tetragonal Al$_{4}$PAs$_{2}$Sb [No. 121] by HSE06 → effective mass of electrons 0.26 m_e
rhombohedral CdGaAsSe [No. 160] by r²SCAN → V/N 25.5 Å3/atom
MgPt6Si [P4/mmm] by PBEsol → bulk modulus 237 GPa
La4S2TeSeH4 [C2/m] by HSE12 → effective mass of electrons 0.32 m_e
orthorhombic Ta$_{3}$WSi$_{2}$ [No. 42] by r²SCAN → lattice parameter a 5.037 Å, b-axis lattice constant 8.597 Å, cell length c 8.647 Å, theoretical density 13.89 g/cm^3, ⟨d$_{NN}$⟩ 2.576 Å
Ga2AlSb3 [P31m] by r²SCAN → V/N 29.0 Å3/atom
tetragonal Lu$_{2}$SbTe [No. 123] by OFR2 → V/N 26.8 Å3/atom
Zn6TiO8 [Fm-3m], +0.75% uniaxial strain along [111] by WC → V/N 10.4 Å3/atom
tetragonal BeZnS$_{2}$ [No. 122] by PBEsol → V/N 16.5 Å3/atom
Ga2BaSeSTe2 [No. 40] by PBEsol+D3(BJ) → effective mass of electrons 0.38 m_e
tetragonal ScPdCuGe$_{2}$ [No. 119], -2.4% biaxial strain in the (001) plane by r²SCAN → V/N 16.0 Å3/atom
Pb2GeSSe5 [P3m1] by HSE06 → calculated band gap 0.00 eV
trigonal CaMn$_{2}$P$_{2}$ [No. 164], +1.5% uniaxial strain along [0001], other dimensions held by SevenNet-l3i5 (machine-learned potential) (remark: without LO-TO splitting) → highest optical phonon frequency at Γ 350 cm-1
tetragonal LaCoCd$_{5}$ [No. 123] by r²SCAN (remark: doubtful: the run may have ended in a false, metastable or unconverged electronic or spin state; without LO-TO splitting) → highest optical phonon frequency at Γ 185 cm-1
tetragonal Mg$_{2}$SbH [No. 129] by PET-MAD-S 1.6 (machine-learned potential) → V/N 17.9 Å3/atom
Cd4SSeTe2 [P-42m] by PBEsol → bulk modulus 48 GPa